Simulation summary

HSE06 run on m-hafnium(IV) oxide, W substituting for Hf, total spin moment of 0 μB in the +2 charge state and 1 μB in the +1 charge state finished: configuration coordinate displacement ΔQ for the +2/+1 transition = 1.59 amu^½ Å, largest atom displacement on changing charge state, +2/+1 = 0.11 Å